Simulation summary

At the scalar-relativistic Hartree-Fock level, a single gas-phase pair of neutral Kr and Sb atoms (lowest state found, E(AB) − E(A) − E(B)) (remark: not checked against measurements) shows an interaction potential at an internuclear distance of 1.3 Å of 75.79 eV, an interaction potential at an internuclear distance of 1.4 Å of 53.54 eV, an interaction potential at an internuclear distance of 1.5 Å of 37.95 eV, an interaction potential at an internuclear distance of 1.6 Å of 27.03 eV, an interaction potential at an internuclear distance of 1.8 Å of 14.08 eV and an interaction potential at an internuclear distance of 2 Å of 7.809 eV.

At the scalar-relativistic LDA level, a single gas-phase pair of neutral Cl and Ta atoms (lowest state found, E(AB) − E(A) − E(B)) (remark: not checked against measurements) shows an interaction potential at an internuclear distance of 0.3 Å of 7232.6 eV, an interaction potential at an internuclear distance of 0.35 Å of 4827.3 eV, an interaction potential at an internuclear distance of 0.4 Å of 3337.8 eV, an interaction potential at an internuclear distance of 0.45 Å of 2348.1 eV, an interaction potential at an internuclear distance of 0.5 Å of 1678.6 eV and an interaction potential at an internuclear distance of 0.6 Å of 914.8 eV.

At the scalar-relativistic LDA level, an isolated pair of neutral Ba and Pt atoms (lowest electronic state found, relative to the separate atoms) (remark: not checked against measurements; lacks spin-orbit coupling, which matters here) shows an interaction potential at an internuclear distance of 1.2 Å of 127.6 eV, an interaction potential at an internuclear distance of 1.3 Å of 78.80 eV, an interaction potential at an internuclear distance of 1.4 Å of 47.86 eV, an interaction potential at an internuclear distance of 1.5 Å of 28.01 eV, an interaction potential at an internuclear distance of 1.6 Å of 15.18 eV and an interaction potential at an internuclear distance of 1.8 Å of 1.608 eV.

At the scalar-relativistic r²SCAN level, a single gas-phase pair of neutral He and Ta atoms (lowest state found, E(AB) − E(A) − E(B)) (remark: not checked against measurements; lacks spin-orbit coupling, which matters here) shows an interaction potential at an internuclear distance of 0.6 Å of 140.2 eV, an interaction potential at an internuclear distance of 0.7 Å of 83.69 eV, an interaction potential at an internuclear distance of 0.8 Å of 52.03 eV, an interaction potential at an internuclear distance of 0.9 Å of 33.01 eV, an interaction potential at an internuclear distance of 1 Å of 21.02 eV and an interaction potential at an internuclear distance of 1.1 Å of 13.30 eV.